Calculated properties

Calculations on hexagonal BaPuN₂ (P6₃/mmc) with DFT-r2SCAN yield a σ_abs/V for a small spherical nanoparticle in water at λ = 400–700 nm of 11 μm²/μm³ and a σ_abs/V for a small spherical nanoparticle in water at λ = 700–1350 nm of 4.1 μm²/μm³. Calculations on monoclinic Ba₂Ca₂Ni₃C₅ (C2/m) with DFT-r2SCAN yield a σ_abs/V for a small spherical nanoparticle in water at λ = 400–700 nm of 19 μm²/μm³ and a σ_abs/V for a small spherical nanoparticle in water at λ = 700–1350 nm of 7.5 μm²/μm³. Calculations on monoclinic Ag₈Au₂Zn (C2/m) with DFT-r2SCAN yield a σ_abs/V for a small spherical nanoparticle in water at λ = 400–700 nm of 45 μm²/μm³ and a σ_abs/V for a small spherical nanoparticle in water at λ = 700–1350 nm of 0.66 μm²/μm³. Calculations on monoclinic Zr₂NiGa₃ (Cm) with DFT-r2SCAN yield a σ_abs/V for a small spherical nanoparticle in water at λ = 400–700 nm of 12 μm²/μm³ and a σ_abs/V for a small spherical nanoparticle in water at λ = 700–1350 nm of 5.7 μm²/μm³. Calculations on La8PtSn2 (C2/m) with DFT-r2SCAN yield a σ_abs/V for a small spherical nanoparticle in water at λ = 400–700 nm of 18 μm²/μm³ and a σ_abs/V for a small spherical nanoparticle in water at λ = 700–1350 nm of 4.9 μm²/μm³. With DFT-r2SCAN, we obtain for hexagonal Mg₂Ni₃Zn (P6₃/mmc) a σ_abs/V for a small spherical nanoparticle in water at λ = 400–700 nm of 21 μm²/μm³ and a σ_abs/V for a small spherical nanoparticle in water at λ = 700–1350 nm of 4.1 μm²/μm³. Calculations on orthorhombic Mg₂CuIn₂ (Ibam) with DFT-r2SCAN yield a σ_abs/V for a small spherical nanoparticle in water at λ = 400–700 nm of 7.4 μm²/μm³ and a σ_abs/V for a small spherical nanoparticle in water at λ = 700–1350 nm of 1.6 μm²/μm³. With DFT-r2SCAN, we obtain for Y3Mg3PdCuAu (P-6) a σ_abs/V for a small spherical nanoparticle in water at λ = 400–700 nm of 24 μm²/μm³ and a σ_abs/V for a small spherical nanoparticle in water at λ = 700–1350 nm of 5.6 μm²/μm³. Calculations on hexagonal V₄GaSiC₂ (P6̄m2) with DFT-r2SCAN yield a σ_abs/V for a small spherical nanoparticle in water at λ = 400–700 nm of 13 μm²/μm³ and a σ_abs/V for a small spherical nanoparticle in water at λ = 700–1350 nm of 5.3 μm²/μm³. With DFT-r2SCAN, we obtain for hexagonal LaPdTl (P6̄2m) a σ_abs/V for a small spherical nanoparticle in water at λ = 400–700 nm of 17 μm²/μm³ and a σ_abs/V for a small spherical nanoparticle in water at λ = 700–1350 nm of 5.3 μm²/μm³. Calculations on Fe2Co3 (C2/m) with DFT-r2SCAN yield a σ_abs/V for a small spherical nanoparticle in water at λ = 400–700 nm of 15 μm²/μm³ and a σ_abs/V for a small spherical nanoparticle in water at λ = 700–1350 nm of 5.4 μm²/μm³. With DFT-r2SCAN, we obtain for tetragonal Co₄Ga₃Al (P4/mmm) a σ_abs/V for a small spherical nanoparticle in water at λ = 400–700 nm of 19 μm²/μm³ and a σ_abs/V for a small spherical nanoparticle in water at λ = 700–1350 nm of 6.7 μm²/μm³.